Calculated properties

We ran PBEsol + Boltzmann transport with a constant relaxation time on orthorhombic rhodium telluride (Rh3Te2) in No. 63 (r2SCAN structure, axes a < c < b) (remark: the same calculation in r2SCAN missed its lab check on Hall coefficients for a constant mean free path; the mean Hall coefficient's sign depends on the scattering that is assumed; so anisotropic that a polycrystal's value can lie far from the mean) and found that its normal Hall coefficient at 295 K (low field along a, negative for n-type conduction) is -4.32 ×10⁻¹⁰ m³/C, its weak-field ordinary Hall coefficient at 295 K with the magnetic field along the b axis is 3.51 ×10⁻¹⁰ m³/C, its ordinary Hall coefficient R0 in the low-field limit (T = 295 K, H ∥ c, negative for electrons) is 1.86 ×10⁻¹⁰ m³/C and its direction-averaged ordinary low-field Hall coefficient RH at 295 K (negative for electrons) is 0.349 ×10⁻¹⁰ m³/C.
We ran r2SCAN + Boltzmann transport with electron-phonon scattering on epsilon-Ti2N in No. 136 (remark: this method missed its lab check on Hall coefficients for a constant mean free path; so anisotropic that a polycrystal's value can lie far from the mean) and found that its normal Hall coefficient at 295 K (low field along a, negative for n-type conduction) is -2.70 ×10⁻¹⁰ m³/C, its ordinary Hall coefficient R0 in the low-field limit (T = 295 K, H ∥ c, negative for electrons) is 13.9 ×10⁻¹⁰ m³/C, its direction-averaged ordinary low-field Hall coefficient RH at 295 K (negative for electrons) is 2.84 ×10⁻¹⁰ m³/C and its lattice-scattering-limited Hall mobility at 295 K based on averages over directions is 12 cm2/V·s.
When orthorhombic Li-Ir compound LiIr3 in No. 44 (axes a < c < b) is calculated with RPBE + Boltzmann transport with electron-phonon scattering (remark: the same calculation in r2SCAN missed its lab check on Hall coefficients for a constant mean free path), the normal Hall coefficient at 295 K (low field along a, negative for n-type conduction) is 2.69 ×10⁻¹⁰ m³/C, the weak-field ordinary Hall coefficient at 295 K with the magnetic field along the b axis is 1.36 ×10⁻¹⁰ m³/C, the ordinary Hall coefficient R0 in the low-field limit (T = 295 K, H ∥ c, negative for electrons) is 3.01 ×10⁻¹⁰ m³/C, the direction-averaged ordinary low-field Hall coefficient RH at 295 K (negative for electrons) is 2.35 ×10⁻¹⁰ m³/C and the lattice-scattering-limited Hall mobility at 295 K based on averages over directions is 15 cm2/V·s.
We ran r2SCAN + SOC + Boltzmann transport with a constant relaxation time on orthorhombic Ca-Mg-Pb compound CaMgPb in No. 62 (r2SCAN structure, axes b < a < c) (remark: the same calculation in r2SCAN missed its lab check on Hall coefficients for a constant mean free path; its Fermi surface is small, so slight doping could change this greatly) and found that its normal Hall coefficient at 295 K (low field along a, negative for n-type conduction) is 21.7 ×10⁻¹⁰ m³/C, its weak-field ordinary Hall coefficient at 295 K with the magnetic field along the b axis is 63.2 ×10⁻¹⁰ m³/C, its ordinary Hall coefficient R0 in the low-field limit (T = 295 K, H ∥ c, negative for electrons) is 61.2 ×10⁻¹⁰ m³/C and its direction-averaged ordinary low-field Hall coefficient RH at 295 K (negative for electrons) is 48.7 ×10⁻¹⁰ m³/C.
We ran PBEsol + Boltzmann transport with a constant relaxation time on hexagonal Pt-Sn compound Pt2Sn3 in No. 194 (r2SCAN structure) (remark: the same calculation in r2SCAN missed its lab check on Hall coefficients for a constant mean free path; so anisotropic that a polycrystal's value can lie far from the mean) and found that its normal Hall coefficient at 295 K (low field along a, negative for n-type conduction) is 2.02 ×10⁻¹⁰ m³/C, its ordinary Hall coefficient R0 in the low-field limit (T = 295 K, H ∥ c, negative for electrons) is 1.02 ×10⁻¹⁰ m³/C and its direction-averaged ordinary low-field Hall coefficient RH at 295 K (negative for electrons) is 1.69 ×10⁻¹⁰ m³/C.
When L12 TiPt3 in Pm-3m (r2SCAN structure) is calculated with LAK + Boltzmann transport with a constant relaxation time (remark: the same calculation in r2SCAN missed its lab check on Hall coefficients for a constant mean free path; the mean Hall coefficient's sign depends on the scattering that is assumed; may not be converged), the low-field ordinary Hall constant at 295 K (positive if hole-like) is 13.5 ×10⁻¹⁰ m³/C.
When L12-ordered CuAu3 (r2SCAN structure) is calculated with PBEsol + Boltzmann transport with a constant relaxation time (remark: the same calculation in r2SCAN missed its lab check on Hall coefficients for a constant mean free path), the low-field ordinary Hall constant at 295 K (positive if hole-like) is -0.672 ×10⁻¹⁰ m³/C.
When hcp Hf in P63/mmc is calculated with r2SCAN + Boltzmann transport with electron-phonon scattering (remark: this method missed its lab check on Hall coefficients for a constant mean free path), the normal Hall coefficient at 295 K (low field along a, negative for n-type conduction) is -2.24 ×10⁻¹⁰ m³/C, the ordinary Hall coefficient R0 in the low-field limit (T = 295 K, H ∥ c, negative for electrons) is 0.186 ×10⁻¹⁰ m³/C, the direction-averaged ordinary low-field Hall coefficient RH at 295 K (negative for electrons) is -1.43 ×10⁻¹⁰ m³/C and the lattice-scattering-limited Hall mobility at 295 K based on averages over directions is 5.3 cm2/V·s.
We ran r2SCAN + SOC + Boltzmann transport with a constant relaxation time on Mg3Co2Ga7 in C2/c (r2SCAN structure, axes a < c < b) (remark: the same calculation in r2SCAN missed its lab check on Hall coefficients for a constant mean free path; so anisotropic that a polycrystal's value can lie far from the mean) and found that its direction-averaged ordinary low-field Hall coefficient RH at 295 K (negative for electrons) is 2.42 ×10⁻¹⁰ m³/C.
We ran r2SCAN + Boltzmann transport with a constant relaxation time on TaPd2 in Immm (r2SCAN structure, axes a < b < c) (remark: this method missed its lab check on Hall coefficients for a constant mean free path; the mean Hall coefficient's sign depends on the scattering that is assumed; so anisotropic that a polycrystal's value can lie far from the mean) and found that its normal Hall coefficient at 295 K (low field along a, negative for n-type conduction) is 0.642 ×10⁻¹⁰ m³/C, its weak-field ordinary Hall coefficient at 295 K with the magnetic field along the b axis is -1.08 ×10⁻¹⁰ m³/C, its ordinary Hall coefficient R0 in the low-field limit (T = 295 K, H ∥ c, negative for electrons) is 0.655 ×10⁻¹⁰ m³/C and its direction-averaged ordinary low-field Hall coefficient RH at 295 K (negative for electrons) is 0.072 ×10⁻¹⁰ m³/C.
We ran PBEsol + Boltzmann transport with a constant relaxation time on rhombohedral nickel gold silicide (Ni3AuSi6) in No. 166 (r2SCAN structure) (remark: the same calculation in r2SCAN missed its lab check on Hall coefficients for a constant mean free path; so anisotropic that a polycrystal's value can lie far from the mean) and found that its normal Hall coefficient at 295 K (low field along a, negative for n-type conduction) is 4.19 ×10⁻¹⁰ m³/C, its ordinary Hall coefficient R0 in the low-field limit (T = 295 K, H ∥ c, negative for electrons) is 2.77 ×10⁻¹⁰ m³/C and its direction-averaged ordinary low-field Hall coefficient RH at 295 K (negative for electrons) is 3.72 ×10⁻¹⁰ m³/C.
We ran PBEsol + Boltzmann transport with a constant mean free path on BiPtSe in P213 (r2SCAN structure) (remark: the same calculation in r2SCAN missed its lab check; the mean Hall coefficient's sign depends on the scattering that is assumed) and found that its low-field ordinary Hall constant at 295 K (positive if hole-like) is 2.01 ×10⁻¹⁰ m³/C.
When tetragonal HfSiSe in No. 129 (r2SCAN structure) is calculated with r2SCAN + SOC + Boltzmann transport with a constant mean free path (remark: the same calculation in r2SCAN missed its lab check; so anisotropic that a polycrystal's value can lie far from the mean), the normal Hall coefficient at 295 K (low field along a, negative for n-type conduction) is -29.2 ×10⁻¹⁰ m³/C, the ordinary Hall coefficient R0 in the low-field limit (T = 295 K, H ∥ c, negative for electrons) is 1.96 ×10⁻¹⁰ m³/C and the direction-averaged ordinary low-field Hall coefficient RH at 295 K (negative for electrons) is -18.8 ×10⁻¹⁰ m³/C.
We ran r2SCAN + Boltzmann transport with a constant mean free path on rock-salt LuS (r2SCAN structure) (remark: this method missed its lab check) and found that its low-field ordinary Hall constant at 295 K (positive if hole-like) is -1.90 ×10⁻¹⁰ m³/C.
When hexagonal Y-Mg-Al compound YMgAl in No. 189 (r2SCAN structure) is calculated with r2SCAN + SOC + Boltzmann transport with a constant relaxation time (remark: the same calculation in r2SCAN missed its lab check on Hall coefficients for a constant mean free path; the mean Hall coefficient's sign depends on the scattering that is assumed; so anisotropic that a polycrystal's value can lie far from the mean), the normal Hall coefficient at 295 K (low field along a, negative for n-type conduction) is -13.1 ×10⁻¹⁰ m³/C, the ordinary Hall coefficient R0 in the low-field limit (T = 295 K, H ∥ c, negative for electrons) is 50.2 ×10⁻¹⁰ m³/C and the direction-averaged ordinary low-field Hall coefficient RH at 295 K (negative for electrons) is 8.02 ×10⁻¹⁰ m³/C.
When YPd2Sn in Fm-3m (r2SCAN structure) is calculated with r2SCAN + Boltzmann transport with a constant relaxation time (remark: this method missed its lab check on Hall coefficients for a constant mean free path; the lattice has imaginary phonons at 295 K in one or more functionals), the low-field ordinary Hall constant at 295 K (positive if hole-like) is 4.01 ×10⁻¹⁰ m³/C.